{"formula": "CdI2-type SnSe₂", "xc": "r2SCAN+rVV10", "formation energy [eV/atom]": -0.44, "experiment": "formation enthalpy -124.7 kJ/mol (298 K)"}
{"formula": "GaBN₂", "sg": "P4̄m2", "case": "-1% uniaxial strain along [110]", "xc": "r2SCAN", "remark": "doubtful: the result may have an error that comes from the set-up or the analysis", "m_e* [m_e]": 0.46}
{"formula": "Pd₂PtC₂", "sg": "C2", "case": "on the lattice of Pd2PtB2", "xc": "HSE06", "density of states within about 0.2 eV of the Fermi energy [states/eV per atom]": 0.255}
{"formula": "Nb4W5", "sg": "I4/mmm", "case": "+2.4% uniaxial strain along [110]", "xc": "r2SCAN", "a [angstrom]": 9.735, "c lattice constant [angstrom]": 3.195, "D_calc [g/cm3]": 14.17, "mean nearest-neighbor separation [angstrom]": 2.739, "shortest bond length from Nb to its first coordination sphere [angstrom]": 2.730, "longest Nb bond length in the first coordination shell [angstrom]": 3.357}
{"formula": "Ti₂NbSiGe₅", "sg": "C2", "case": "at 4 GPa", "xc": "MACE-MPA-0 (machine-learned potential)", "atomic volume [Å^3/atom]": 15.4}
{"formula": "KNaBeGeF₆", "sg": "R3", "xc": "revM06", "calculated direct band gap [eV]": 7.728}
{"formula": "In₃BP₄", "sg": "R3m", "xc": "r2SCAN", "formation energy [eV/atom]": -0.06}
{"formula": "Zr₃Ru₃Si₂Ge", "sg": "P6̄2m", "case": "P-62m order with 50% unlike pairs", "xc": "PBEsol+DMFT", "calculated E_gap [eV]": 0.00}
{"formula": "MgHgZn3S5", "sg": "Imm2", "xc": "PET-MAD-S 1.6 (machine-learned potential)", "remark": "without LO-TO splitting", "top zone-centre optical mode [cm^-1]": 391}
{"formula": "Sc₃Ni₂Al", "sg": "P4/mmm", "xc": "HSE06", "calculated E_gap [eV]": 0.00}
{"formula": "Sn₆Ge₇C₃", "sg": "Pm", "xc": "vdW-DF-C09", "density of states within about 0.4 eV of the Fermi energy [states/eV per atom]": 0.251}
{"formula": "ordered Cd₀.₅Zn₀.₅O", "sg": "P3m1", "xc": "PBEsol+D3", "formation energy [eV/atom]": -1.28}
{"formula": "SrNiRuGe₂", "sg": "I4̄m2", "case": "+1.6% biaxial strain in the (100) plane", "xc": "r2SCAN", "c lattice constant [angstrom]": 11.35, "D_calc [g/cm3]": 6.862, "mean nearest-neighbor separation [angstrom]": 2.572, "shortest bond length from Sr to its first coordination sphere [angstrom]": 3.290, "longest Sr bond length in the first coordination shell [angstrom]": 3.532, "perpendicular strain ε_⊥ along the (100) normal [%]": -1.040}
{"formula": "Ba₆Re₂N₆O", "sg": "R3̄", "case": "+1.6% biaxial strain in the (0001) plane", "xc": "PET-OMat-S (machine-learned potential)", "total energy per atom referenced to zero strain [meV per atom]": 4.065, "average in-plane stress (tensile positive) [GPa]": 1.671}
{"formula": "ordered LiMg₀.₅Hg₀.₅N", "sg": "R3m", "xc": "HSEsol", "calculated direct band gap [eV]": 0.436, "direction-averaged hole mass m_h (harmonic mean) [m_e]": 0.364}
{"formula": "beta-TeO2", "sg": "Pbca", "case": "+1.6% uniaxial strain along [001]", "xc": "r2SCAN+D3(BJ)", "m_e* [m_e]": 0.55}